Calculated properties

Sb4SeTe5 (space group P-1), neutral Se-on-Te antisite (site 1 of 3), 30-atom cell
functional: PBEsol
mean outward shift of the defect site's first shell of neighbours: -0.046 Å
largest shift of a host atom: 0.061 Å

(110) Ag surface (space group Fm-3m, No. 225), 7.1 Å film
functional: CHGNet 0.3.0 (machine-learned potential)
surface energy: 0.6 J/m²
experiment: Ag (Fm-3m): mean surface energy 1.14 J/m² (crystal-vapour)

Ge2Sn (space group P-3m1, No. 164)
functional: PBEsol
formation energy: 0.0 eV per atom

Bi3Sb3Se4Te5 (space group P1, No. 1), point defect I_Se (site 3 of 4), 1 in 8
functional: r2SCAN+D3(BJ)
remark: doubtful: it includes the strain energy of another functional's geometry
substitution energy: 0.3 eV

(110) VFe2Co surface (space group P4/mmm, No. 123), 4.0 Å film
functional: PBEsol
remark: doubtful
density of states within about 0.2 eV of the Fermi level: 1.016 states/eV per atom
spin polarisation near the Fermi level: -40.46 %
largest spin moment on one atom: 2.107 μB

(10-10) δ-AuSn surface, 15.0 Å film
functional: PBEsol
surface energy: 0.7 J/m²

ordered K0.5Na0.5MnFeAs2 (space group Cmm2, No. 35)
functional: PBE
remark: doubtful: it includes the strain energy of another functional's geometry
energy of mixing from KMnFeAs2 and NaMnFeAs2 in the Cmme structure: 8.909 meV/atom

(11-20) AgCu surface (space group P3m1, No. 156), 5.5 Å film
functional: PBEsol
mean distance to the nearest neighbour: 2.509 Å
distance between the film's outermost nuclei: 4.214 Å
shortest distance between two atoms: 2.404 Å